Computed values

## SrInAlSe4 in P4/nbm, #125
r2SCAN+rVV10 results
compression modulus: 34 GPa

## Ba2MgTe3 in Pnma, #62
r2SCAN+rVV10 results
compression modulus: 33 GPa

## Y3AsTe2 in I4/mmm, #139
r2SCAN results
compression modulus: 67 GPa

## LaPd6Sb4 in P-6m2, #187
r2SCAN results
compression modulus: 120 GPa